We ran DFT (PBE) on Ba₂ZrTiSe₆ (space group P3̄m1, No. 164) (at p = 4.5 GPa) and found that its DOS within ~0.2 eV of E_F is 0.319 states/eV per atom.
When Hf₃MoN₄ (space group Pmn2₁, No. 31) is calculated with DFT-LDA, the calculated electronic band gap is 0.00 eV.
When Co₅Pd (space group R32, No. 155) is calculated with SevenNet-0 (machine-learned potential) (remark: without LO-TO splitting), the ω_max(Γ) is 242 cm^-1.
When TiNi2In (space group Fm-3m) (+0.75% biaxial strain in the (001) plane) is calculated with LAK, the DOS within ~0.2 eV of E_F is 0.815 states/eV per atom and the average Fermi velocity is 2.976 10⁵ m/s.
We ran PBE+U on NaNi₂SbO₄ (space group P4/nmm, No. 129) and found that its average volume per atom is 15.2 Å³ per atom.
When InGaAl₂AsP₂Sb (space group Pm, No. 6) ([001]–[010] shear strain: +1.5%) is calculated with HSE06@PBE, the calculated electronic band gap is 0.94 eV.
We ran DFT (PBE) on Al₃Sb₂As (space group P3m1, No. 156) and found that its elastic Debye temperature θ_D is 306.5 K and its directional harmonic mean hole mass ⟨1/m_h*⟩⁻¹ is 0.173 mₑ.
We ran DFT (PBE) on K2ClBr (space group R-3m) (+2.25% biaxial strain in the (0001) plane) and found that its average volume per atom is 35.9 Å³ per atom.